Mg3AsI3 (P-3m1), interstitial H by r2SCAN+rVV10, against HSE06's band edges => donor CTL below the CB minimum 1.58 eV, energy of the defect's acceptor level (E_VBM = 0) 1.20 eV, deepest defect level measured from the nearest band edge 1.20 eV, formation energy of interstitial H⁺ with the Fermi level at the valence band maximum 0.71 eV
Cu2Ga2S3Te (C2, monoclinic), hydrogen interstitial (H_i) by r2SCAN, against HSE06's band edges => donor CTL below the CB minimum 0.78 eV, deepest defect level measured from the nearest band edge 0.78 eV, energy of the defect's acceptor level (E_VBM = 0) 0.99 eV, formation energy of interstitial H⁺ with the Fermi level at the valence band maximum 0.91 eV
AlO6SbTi (Pnc2, orthorhombic), fluorine interstitial (F_i) by r2SCAN, against HSE06's band edges => donor CTL below the CB minimum 1.99 eV, energy of the defect's acceptor level (E_VBM = 0) 2.06 eV, deepest defect level measured from the nearest band edge 1.99 eV
BeCuInMgTe4 (I-4, tetragonal), hydrogen interstitial (H_i) by r2SCAN+rVV10, against HSE06's band edges => donor CTL below the CB minimum 1.18 eV, energy of the defect's acceptor level (E_VBM = 0) 0.72 eV, deepest defect level measured from the nearest band edge 0.72 eV, formation energy of interstitial H⁺ with the Fermi level at the valence band maximum 1.16 eV